{"formula": "MoCo3", "sg": "Pm-3m, cubic", "xc": "rSCAN", "density of states within about 0.2 eV of the Fermi level [states/eV per atom]": 0.521, "mean Fermi velocity [10⁵ m/s]": 3.001, "spin polarisation near the Fermi level [%]": -0.80, "largest spin moment on one atom [μB]": 0.532}
{"formula": "Mo3Al5", "sg": "P4/mmm, tetragonal", "xc": "DFT (LDA)", "density of states within about 0.2 eV of the Fermi level [states/eV per atom]": 0.726}
{"formula": "TaSnS4", "case": "nanosheet, uniaxial strain ε_yy = +1.5%, y in-plane and ⊥ shortest lattice vector", "xc": "DFT (LDA)", "density of states within about 0.2 eV of the Fermi level [states/eV per atom]": 0.416, "energy relative to the unstrained cell [meV/atom]": 2.065, "uniaxial stress, positive in tension [N/m]": 1.072}
{"formula": "AuSn4", "sg": "Ccce, orthorhombic", "xc": "TPSS", "density of states within about 0.2 eV of the Fermi level [states/eV per atom]": 0.407}
{"formula": "TiF", "sg": "F-43m", "case": "at 10 GPa", "xc": "DFT (LDA)", "density of states within about 0.2 eV of the Fermi level [states/eV per atom]": 1.354, "mean Fermi velocity [10⁵ m/s]": 2.267, "enthalpy relative to the P42/mmc structure [meV/atom]": 300.2}
{"formula": "BaLaMn2O6", "sg": "P4/mmm", "case": "spins ferromagnetic", "xc": "DFT-PBE", "density of states within about 0.2 eV of the Fermi level [states/eV per atom]": 0.114, "spin polarisation near the Fermi level [%]": 99.86, "largest spin moment on one atom [μB]": 3.170}
{"formula": "Pt2PdNiSi4", "sg": "Pm, monoclinic", "case": "(100) biaxial strain, ε = -1.2%", "xc": "DFT-PBE", "density of states within about 0.2 eV of the Fermi level [states/eV per atom]": 0.294, "energy relative to the unstrained cell [meV/atom]": 3.833, "mean in-plane stress, positive in tension [GPa]": -3.303}
{"formula": "LiCo2GaO4", "sg": "C2/m, monoclinic", "case": "at 16 GPa", "xc": "DFT-PBE", "density of states within about 0.2 eV of the Fermi level [states/eV per atom]": 0.839}
{"formula": "CoRuGeSi", "sg": "P4mm, tetragonal", "xc": "MS2", "density of states within about 0.2 eV of the Fermi level [states/eV per atom]": 0.503, "mean Fermi velocity [10⁵ m/s]": 2.957}
{"formula": "VMoSi4", "sg": "Cmmm, orthorhombic", "xc": "DFT-PBEsol", "density of states within about 0.2 eV of the Fermi level [states/eV per atom]": 0.358}
{"formula": "YNbCoPd", "sg": "Amm2", "case": "at 6 GPa", "xc": "SCAN", "density of states within about 0.2 eV of the Fermi level [states/eV per atom]": 0.688, "mean Fermi velocity [10⁵ m/s]": 3.349}
{"formula": "ZrAuSiAs", "sg": "P4/nmm, tetragonal", "xc": "DFT (LDA)", "density of states within about 0.2 eV of the Fermi level [states/eV per atom]": 0.220}